First-principles data

| crystal | symmetry | system | theory | lattice constant a [Å] | lattice constant c [Å] | mean distance from the doped site to its 4 nearest neighbours [Å] | change in volume per atom [%] |
|---|---|---|---|---|---|---|---|
| trigonal GaAl₅N₄As₂ | P3m1 | substitutional carbon on the nitrogen site (site 1 of 4), 1 in 16 | PBE | 3.391 | 17.34 | 1.977 | 0.199 |